Th2GdSbAs2 in P6_3/mmc / r2SCAN+rVV10 / volume: 28 Å³ per atom
Mn3NiSi4 in R3, no spin / r²SCAN / volume: 11 Å³ per atom
ZnMo2O16P4 in P-42_1c / r2SCAN+U / volume: 19 Å³ per atom
ThPbF6 in Pc / r2SCAN+rVV10 / volume: 14 Å³ per atom
AlOs3Lu2 in P6_3/mmc / r²SCAN / volume: 17 Å³ per atom
TlBO3 in R-3c / r2SCANh / volume: 11 Å³ per atom
Tl4CsBr3Cl2 in R-3m / r²SCAN / volume: 37 Å³ per atom
CoBaSiO4 in Cc / r2SCAN+U / volume: 15 Å³ per atom
CsAgWO4 in I-4 / r2SCAN+rVV10 / volume: 21 Å³ per atom
AgCuBr4 in C2/c / rev-vdW-DF2 / volume: 26 Å³ per atom
PdAg2Cl6 in P-31m / r2SCAN+rVV10 / volume: 22 Å³ per atom
MnBa2F6 in I4/mmm / HSE06 / volume: 16 Å³ per atom
PdNiNb in Imm2 / r²SCAN / volume: 14 Å³ per atom
Cr2FeCs4F12 in C2/m / r2SCAN+U / volume: 17 Å³ per atom
BeMgTe2 in I-42d / r²SCAN / volume: 28 Å³ per atom
AuPtGd in Pnma / r²SCAN / volume: 21 Å³ per atom